Calculated properties

Formula  Space group  System  Theory  Remark  Result
HfCoAl2  P4/mmm  Zr substituting for Hf, 1 in 8  HSE06  doubtful  spin polarisation near the Fermi level -23.99 %; total spin moment ms of the cell 8.24 μB
Hf₂RuZn(110) surface  P4/mmm  11.4 Å film  r2SCAN  -  specific surface energy 1.93 J/m²
Ta₂Ge  Pnma  Al_Ge center, 1 in 8  r2SCAN  -  average DOS within approximately ±0.4 eV of the Fermi level 0.325 states/eV per atom
Pt₅CuP  P4/mmm  neutral Nᵢ center, 28-atom cell, from the pure elements  r²SCAN+SOC  doubtful: it includes the strain energy of another functional's geometry  E_form 2.09 eV
HfNbTi₂O₈(010) surface  Cmmm  10.0 Å film  AM05  doubtful  work function 4.43 eV
Pb₂CdSn₃S₆  P1̄  neutral V_Sn center (5-fold site), 36-atom cell  HSE06  -  calculated width of the largest electronic gap close to EF 0.208 eV; calculated highest occupied to lowest unoccupied eigenvalue gap 0.151 eV
Ge₅Sb₃  Pm3̄m  -  r²SCAN+SOC  -  average volume per atom 23.0 Å³ per atom
FeSi-type PdAl  -  -  vdW-DF-cx  -  average DOS within approximately ±0.4 eV of the Fermi level 0.274 states/eV per atom
CaSb₂O₄  C2/m  atomically thin sheet, 1 layer  rVV10  doubtful  electron effective mass m* 0.44 m_0
VCrMnSi(110) surface  F4̄3m  8.0 Å film  PBEsol  doubtful  specific surface energy 2.80 J/m²
Fe2Si  P-3m1  Pb substituting for Si, 1 in 12  PBEsol  -  energy of substitution 4.58 eV
YCoGa  P-62m  -  HSE06  -  calculated electronic band gap 0.00 eV
Li₂OsCl₆  R3̄  Mn_Li center, 1 in 8  HSE06  -  total spin moment ms of the cell 12 μB; highest spin moment of any atom 4.567 μB
GaAl₅Sb₆  R3  Hg_Ga center, 1 in 4  PBEsol  doubtful  energy of substitution 0.84 eV
Pd₂Cu₃  C2/m  Au_Pd center, 1 in 12  HSE06  -  average DOS within approximately ±0.4 eV of the Fermi level 0.233 states/eV per atom
TaW₂Mo₃  P4/mmm  neutral V_W center, 24-atom cell  SG4  -  average DOS within approximately ±0.4 eV of the Fermi level 0.681 states/eV per atom